First-principles data

At the transition-state theory on ωB97M-V//r2SCAN+rVV10 level, (ethylcyclopentadienyl)(pyrrolyl)ruthenium adsorbed on a full inhibitor layer of acetic acid (bound by AcOH + NH2* → C2H3O2* + NH3; 4.3 per nm²) on a-Si3N4 with an areal density of 4.3 per nm² for NH2 and 4.3 per nm² for NH (1.16 nm² cell, gas at 10 Pa) (remark: not checked against measurements; one patch of a glass that a learned potential made; the slab has a lower form; with estimated vibrations) shows a log10 θ_eq of the intact molecule at 250 °C, neglecting reactions of -5.4.
According to transition-state theory on rev-vdW-DF2//r2SCAN+rVV10, MoCl5 adsorbed on a full inhibitor layer of 1,3-diisopropylimidazol-2-ylidene (bound by IiPr → IiPr*; 0.9 per nm²) on amorphous Al2O3 with 7.2 OH per 100 Å² of surface (1.11 nm² cell, gas at 10 Pa) (remark: not checked against measurements; one patch of a glass that a learned potential made; the slab has a lower form; with estimated vibrations) has a log10 θ_eq of the intact molecule at 400 °C, neglecting reactions of -2.0.
At the transition-state theory on r2SCAN+rVV10 level, MoCl5 adsorbed on a full inhibitor layer of 3-hexyne (bound by hexyne → C6H9* + ½ H2; 3.4 per nm²) on clean W(110) surface (1.48 nm² cell, gas at 10 Pa) (remark: not checked against measurements; each molecule is taken to wait as the bound ion; the adsorbed precursor is ionized, so this holds only at about one per cell; with estimated vibrations) shows a log10 θ_eq of the intact molecule at 400 °C, neglecting reactions of -2.2.
At the transition-state theory on optB88-vdW//r2SCAN+rVV10 level, (cyclopentadienyl)tris(dimethylamido)hafnium adsorbed on a full inhibitor layer of methanesulfonic acid (bound by MeSO3H + OH* → CH3SO3* + H2O; 3.4 per nm²) on amorphous SiO2 with 4.1 OH per 100 Å² of surface (1.45 nm² cell, gas at 10 Pa) (remark: not checked against measurements; one patch of a glass that a learned potential made; the slab has a lower form; with estimated vibrations) shows a log10 θ_eq of the intact molecule at 250 °C, neglecting reactions of -6.6.
At the transition-state theory on r2SCAN+rVV10 level, (1-ethyl-1,4-cyclohexadiene)(ethylbenzene)ruthenium adsorbed on a full inhibitor layer of acetic acid (bound by AcOH → C2H3O2* + ½ H2; 7.6 per nm²), less one molecule per cell, on clean Ru(0001) surface (1.57 nm² cell, gas at 10 Pa) (remark: not checked against measurements; with estimated vibrations) shows a log10 θ_eq of the intact molecule at 250 °C, neglecting reactions of -10.3.
According to transition-state theory on optB88-vdW//r2SCAN+rVV10, bis(ethylbenzene)molybdenum adsorbed on a full inhibitor layer of pyridine (bound by pyridine → C5H4N* + ½ H2; 4.5 per nm²) on bare TiN(100) (1.78 nm² cell, gas at 10 Pa) (remark: not checked against measurements; a structure isn't fully relaxed; its electronic state is in doubt; with estimated vibrations) has a log10 θ_eq of the intact molecule at 250 °C, neglecting reactions of -7.0.
According to transition-state theory on ωB97M-V//r2SCAN+rVV10, HfI4 adsorbed on amorphous HfO2 with 6.7 OH per 100 Å² of surface (1.19 nm² cell, gas at 10 Pa) (remark: not checked against measurements; one patch of a glass that a learned potential made) has a log10 θ_eq of the intact molecule at 250 °C, neglecting reactions of 0.0.
According to transition-state theory on r2SCAN+rVV10, MoO2Cl2 adsorbed on a full inhibitor layer of ethanol (bound by EtOH → C2H5O* + ½ H2; 5.9 per nm²), less one molecule per cell, on clean Mo(110) surface (1.54 nm² cell, gas at 10 Pa) (remark: not checked against measurements; the reference layer relaxed to a lower form; with estimated vibrations) has a log10 θ_eq of the intact molecule at 400 °C, neglecting reactions of 0.0.